* K$_{2}$Li$_{2}$PtO$_{4}$ (space group #12): HSE06 calculated VBM–CBM gap 3.05 eV
* Ti$_{3}$RuAl$_{2}$N$_{2}$ (space group #156): PBEsol lowest zone-centre optic mode frequency (negative when imaginary) 85.62 1/cm, phonon contribution to the basal-plane electrical resistivity at 300 K 79.86 μΩ·cm, ρ$_{c}$ (phonon-limited, 300 K) 221.6 μΩ·cm, electron-phonon coupling parameter 1.000, electronic mean free path at T = 300 K 2.311 nm
* In3Ga3P5As (space group P3m1): HLE16 electron effective mass m* 0.10 m_e
* rubidium tantalate (space group #65): HSE06 calculated direct gap E$_{g}$,dir 4.109 eV